DFT results

Formula & Symmetry & Functional & Result \\
\hline
C$_{15}$H$_6$BrF$_4$N & P$\bar{1}$ & r²SCAN + spin-orbit coupling & magnitude of the valence-band spin splitting 0.00 meV; linear-in-k valence-band spin-splitting parameter 0.00 eV Å; conduction band spin-splitting energy 0.00 meV; spin-splitting parameter α of the conduction band 0.00 eV Å \\
CsRbK2Sb2O5 & Cm & r²SCAN + spin-orbit coupling & magnitude of the valence-band spin splitting 0.00 meV; conduction band spin-splitting energy 0.00 meV \\
Na$_2$MgZnF$_6$ & P2$_1$/c & r²SCAN + spin-orbit coupling & magnitude of the valence-band spin splitting 0.00 meV; linear-in-k valence-band spin-splitting parameter 0.00 eV Å; conduction band spin-splitting energy 0.00 meV; spin-splitting parameter α of the conduction band 0.00 eV Å \\
Cs2 Ga1 K1 P2 & Ibam & r²SCAN + spin-orbit coupling & magnitude of the valence-band spin splitting 0.00 meV; linear-in-k valence-band spin-splitting parameter 0.00 eV Å; conduction band spin-splitting energy 0.00 meV; spin-splitting parameter α of the conduction band 0.00 eV Å \\
Cd$_2$(SO$_4$)(OH)$_2$ & P2$_1$/c & r²SCAN + spin-orbit coupling & magnitude of the valence-band spin splitting 0.00 meV; linear-in-k valence-band spin-splitting parameter 0.00 eV Å; conduction band spin-splitting energy 0.00 meV; spin-splitting parameter α of the conduction band 0.00 eV Å \\
KSrBiCl$_6$ & P$\bar{3}$1c & r²SCAN + spin-orbit coupling & magnitude of the valence-band spin splitting 0.00 meV; linear-in-k valence-band spin-splitting parameter 0.00 eV Å; conduction band spin-splitting energy 0.00 meV; spin-splitting parameter α of the conduction band 0.00 eV Å \\
CsCaAs & P4/nmm & r²SCAN + spin-orbit coupling & magnitude of the valence-band spin splitting 0.00 meV; linear-in-k valence-band spin-splitting parameter 0.00 eV Å; conduction band spin-splitting energy 0.00 meV; spin-splitting parameter α of the conduction band 0.00 eV Å \\
Rb$_2$LiCdBr$_5$ & Cmc2$_1$ & r²SCAN + spin-orbit coupling & magnitude of the valence-band spin splitting 0.00 meV; conduction band spin-splitting energy 0.00 meV \\
NaAtO$_2$F$_2$ & Cmcm & r²SCAN + spin-orbit coupling & magnitude of the valence-band spin splitting 0.00 meV; linear-in-k valence-band spin-splitting parameter 0.00 eV Å; conduction band spin-splitting energy 0.00 meV; spin-splitting parameter α of the conduction band 0.00 eV Å \\
Rh(NH3)3Cl3 & P21/m & r²SCAN + spin-orbit coupling & magnitude of the valence-band spin splitting 0.00 meV; linear-in-k valence-band spin-splitting parameter 0.00 eV Å; conduction band spin-splitting energy 0.00 meV; spin-splitting parameter α of the conduction band 0.00 eV Å \\
TlAg2RhBr6 & R-3 & r²SCAN + spin-orbit coupling & magnitude of the valence-band spin splitting 0.00 meV; linear-in-k valence-band spin-splitting parameter 0.00 eV Å; conduction band spin-splitting energy 0.00 meV; spin-splitting parameter α of the conduction band 0.00 eV Å \\
C$_3$H$_7$NO$_2$ & P2$_1$2$_1$2$_1$ & r²SCAN + spin-orbit coupling & magnitude of the valence-band spin splitting 0.00 meV; conduction band spin-splitting energy 0.00 meV \\
In$_2$TiF$_8$ & C2/m & r²SCAN + spin-orbit coupling & magnitude of the valence-band spin splitting 0.00 meV; linear-in-k valence-band spin-splitting parameter 0.00 eV Å; conduction band spin-splitting energy 0.00 meV; spin-splitting parameter α of the conduction band 0.00 eV Å \\
Sr$_2$Sb$_2$O$_2$Te$_3$ & C2/m & r²SCAN + spin-orbit coupling & magnitude of the valence-band spin splitting 0.00 meV; linear-in-k valence-band spin-splitting parameter 0.00 eV Å; conduction band spin-splitting energy 0.00 meV; spin-splitting parameter α of the conduction band 0.00 eV Å \\
Rb$_2$Mg$_2$SeS$_2$ & C2/m & r²SCAN + spin-orbit coupling & magnitude of the valence-band spin splitting 0.00 meV; linear-in-k valence-band spin-splitting parameter 0.00 eV Å; conduction band spin-splitting energy 0.00 meV; spin-splitting parameter α of the conduction band 0.00 eV Å \\
Sc$_2$O$_3$ & R$\bar{3}$ & r²SCAN + spin-orbit coupling & magnitude of the valence-band spin splitting 0.00 meV; linear-in-k valence-band spin-splitting parameter 0.00 eV Å; conduction band spin-splitting energy 0.00 meV; spin-splitting parameter α of the conduction band 0.00 eV Å \\